Simulation summary

| Formula | Case | Functional | Remark | Result |
|---|---|---|---|---|
| α-cristobalite SiO₂(101) slab with 4.9 single Si–OH groups per square nanometer of surface | reaction O-SiH(NMe2)2* + NH2 → O-SiH(NMe2)(NMeCH2)* + NH3 (hydrogen abstraction by a radical; following O-H* + SiH(NMe2)3 → O-SiH(NMe2)2* + HNMe2; the grafted Si is bonded to one O of the surface), 1.63 nm² cell | transition-state theory on HSE06-D3(BJ)//r²SCAN+rVV10 with a CCSD(T) cluster correction | not checked against measurements; depends by tenths of an eV on whether the radical is hydrogen-bonded; depends on whether the radical takes a hydrogen bond | log10 of the rate of crossing the barrier in s⁻¹ (from the gas at 1 Torr, per free site, 100 °C) -0.8; log10 of the rate of crossing the barrier in s⁻¹ (from the gas at 1 Torr, per free site, 200 °C) 0.1; log10 of the rate of crossing the barrier in s⁻¹ (from the gas at 1 Torr, per free site, 300 °C) 0.6; log10 of the rate of crossing the barrier in s⁻¹ (from the gas at 1 Torr, per free site, 400 °C) 1.0; log10 of the rate constant of crossing the barrier in s⁻¹ (from the adsorbed state, 100 °C) 6.8; log10 of the rate constant of crossing the barrier in s⁻¹ (from the adsorbed state, 200 °C) 8.0 |
| H/Si(001)-(2×1), H-covered everywhere but the reaction site | reaction SiH2Cl2(g) → SiHCl2* + H* (dissociative adsorption) at the two atoms of one dimer (bare Si and bare Si), 2.36 nm² cell | transition-state theory on rev-vdW-DF2//r²SCAN+rVV10 | r2SCAN+rVV10 missed its lab check on barriers | log10 of the rate of crossing the barrier in s⁻¹ (from the gas at 1 Torr, per free site, 400 °C) 1.9; log10 of the rate of crossing the barrier in s⁻¹ (from the gas at 1 Torr, per free site, 600 °C) 1.8; log10 of the rate of crossing the barrier in s⁻¹ (from the gas at 1 Torr, per free site, 800 °C) 1.8; log10 of the rate of crossing the barrier in s⁻¹ (from the gas at 1 Torr, per free site, 1000 °C) 1.8; log10 of the rate constant of crossing the barrier in s⁻¹ (from the adsorbed state, 400 °C) 10.8; log10 of the rate constant of crossing the barrier in s⁻¹ (from the adsorbed state, 600 °C) 11.1 |